* •Si≡Si_3 centre near the interface of Si(001)/SiO2/Al:HfO2, 0.7 Å deep in Si, interface 4, bottom Si(001)/SiO2 interface: TASK (remark: one site in one model; one charge is only metastable; the same calculation in HSE06 failed its lab check) thermodynamic charge-state transition energy (+1/0) from the top of the silicon valence band -0.19 eV
* SiO2 on Si(001), Si dangling bond (backed by three Si, a model of the Pb1 centre) near the interface, 0.7 Å into the Si from interface 2: HSE06 hybrid DFT (remark: one site in one model; this method failed its lab check) thermodynamic charge-state transition energy (0/-1) from the top of the silicon valence band 0.95 eV, depth of the (0/-1) transition level below the Si conduction band edge 0.18 eV, E(0/-1) − EV, with EV of amorphous SiO2 4.81 eV, EC − Et (0/-1, a-SiO2) 2.66 eV